Formula; Space group; Functional; Result; experimental value
ordered Rb0.75K0.25F; Pm-3m; r2SCAN; "n-type DOS effective mass 0.50 m₀; conduction band effective density of states Nc at room temperature 8.8e+18 cm^-3; ΔE to next CB 1.56 eV; effective mass (holes) 3.3 m₀; hole density-of-states effective mass 17 m₀; effective valence band density of states (300 K) 1.8e+21 cm^-3"; -
La2Bi7O14; P1; r2SCAN+rVV10 shifted to the HSE06 gap; "principal refractive index at 589 nm (53° from b) 2.21; n (λ = 589 nm, E at 18° to c) 2.27; refractive index for 589 nm light polarised at an angle of 28° to the a-axis 2.42"; -
MgIrPdZn; Pmmm; r2SCAN; density of states at the Fermi energy 0.25 per eV per atom; -
C28H38Br2Cu2N2P2PtS2; P-1; r2SCAN+rVV10 shifted to the HSE06 gap; "refractive index for 589 nm light polarised at an angle of 48° to the a-axis 1.77; n (λ = 589 nm, E at 28° to c) 1.86; principal refractive index at 589 nm (40° from b) 2.19"; -
TiIrPd; Cmcm; r2SCAN; "ωp 4.16 eV; Fermi velocity vF (rms) 3.79 ×10⁵ m/s; ρ0 × λ 12.0 ×10⁻¹⁶ Ω m²; smallest principal plasma frequency 3.99 eV; plasma frequency along the direction where it is highest 4.47 eV; resistivity–mean free path product along the best axis 11.3 ×10⁻¹⁶ Ω m²"; -
TeSe2; R-3m; HSE06; "calculated direct gap Eg^dir 0.90 eV; calculated SOC-corrected band gap 0.32 eV; calculated SOC-corrected minimum direct gap 0.73 eV"; -
NbV5Ga6; P2/m; r2SCAN; "niobium 4d density of states at the Fermi energy per eV per niobium atom 0.51; vanadium 3d density of states at the Fermi energy per eV per vanadium atom 0.85; gallium 4s density of states at the Fermi energy per eV per gallium atom 0.028; gallium 4p density of states at the Fermi energy per eV per gallium atom 0.14"; -
Bi2Te3; R3m; r2SCAN+rVV10; me* 0.14 m₀; Bi2Te3 (tetradymite, R-3m): electron mass 0.58 m_e (density-of-states)